Q: What does DFT-r2SCAN give for RbCaAu2As2 (P-3m1) (element: H)?
A: The mean binding energy of H in the voids is -0.09 eV, the swelling on filling with H is -0.8 % and the H atoms taken up per formula unit is 1.

Task: estimate the HSE06+D3 result for NaLiCdSnS4 (Pc) (element: H).
Answer: mean binding energy of H in the voids -0.74 eV, swelling on filling with H 2.0 % and calculated band gap once filled with H 2.06 eV

Q: What does r²SCAN+rVV10 give for Ti3Ta2WO14 (P21/m) (element: H)?
A: The mean binding energy of H in the voids is 0.24 eV, the swelling on filling with H is 4.1 % and the H atoms taken up per formula unit is 0.5.